Calculated properties

Q: What does rMS-RPBEl give for a vanadium dopant on a W site in monoclinic WP2 (16.7% V doping)?
A: The DOS near EF (about ±0.4 eV) is 0.353 states/eV per atom.

Q: What does DFT-PBEsol give for YZn2Ga2 in P4/nmm, #129?
A: The DOS near EF (about ±0.4 eV) is 0.255 states/eV per atom.

Task: estimate the DFT-PBEsol result for TiAgAl3 in P3m1, #156.
Answer: DOS near EF (about ±0.4 eV) 0.613 states/eV per atom

Task: estimate the vdW-DF-cx result for Ga_Si (3-fold site) in ScRhNiSi3 in C2/m, #12 (substitution level 1/24).
Answer: DOS near EF (about ±0.4 eV) 0.379 states/eV per atom

Task: estimate the DFT-r2SCAN result for neutral V_In (site 2 of 2) in Au12CuIn3 in P4/mmm, #123 (supercell size: 32 atoms).
Answer: DOS near EF (about ±0.4 eV) 0.294 states/eV per atom

Task: estimate the DFT-PBEsol result for Pb_Mg in MgRh2Pt in P4/mmm, #123 (substitution level 1/8).
Answer: DOS near EF (about ±0.4 eV) 0.916 states/eV per atom

Q: What does DFT-r2SCAN give for Ga substituting for Al (12-fold site) in Fe5Al8 in I-43m (1 in 16)?
A: The DOS near EF (about ±0.4 eV) is 0.359 states/eV per atom, the near-EF spin polarization is -31.26 %, the total spin moment per cell is 16.59 μ_B and the maximum site-projected spin moment is 2.243 μ_B.

Q: What does DFT-r2SCAN give for WCr3 in Fm-3m (remark: doubtful: a missing or small moment may come from starting with too little spin, or none)?
A: The DOS near EF (about ±0.4 eV) is 0.698 states/eV per atom.

Task: estimate the optB88-vdW result for YIr6Ge3Si in P-6m2, #187.
Answer: DOS near EF (about ±0.4 eV) 0.369 states/eV per atom

Task: estimate the DFT-r2SCAN result for LaRu2In2B in P4/mmm, #123.
Answer: DOS near EF (about ±0.4 eV) 0.404 states/eV per atom

Q: What does DFT-HSE06 give for Hf_Ti (next to 3 C) in Ti5Al2C2N in R-3m, #166 (substitution level 1/20)?
A: The DOS near EF (about ±0.4 eV) is 0.291 states/eV per atom.

Q: What does DFT-HSE06 give for C_S in Y6CuSe3S2 in C2/m, #12 (substitution level 1/8)?
A: The DOS near EF (about ±0.4 eV) is 0.337 states/eV per atom.

Q: What does GAM give for a neutral P vacancy in Al5N4P in I-4m2 (50-atom cell)?
A: The DOS near EF (about ±0.4 eV) is 0.122 states/eV per atom.

Q: What does BEEF-vdW give for neutral V_Nb in ordered HfTa0.5Nb0.5C2 in R-3m, #166 (supercell size: 32 atoms)?
A: The DOS near EF (about ±0.4 eV) is 0.262 states/eV per atom.

Task: estimate the vdW-DF2 result for Pd_Nb in D022 NbAl3 in I4/mmm, #139 (substitution level 1/9).
Answer: DOS near EF (about ±0.4 eV) 0.216 states/eV per atom

Q: What does DFT-PBEsol give for Sn substituting for Sb (site 3 of 3) in Y2ZnSb4 in P-4m2 (1 in 16)?
A: The DOS near EF (about ±0.4 eV) is 0.335 states/eV per atom.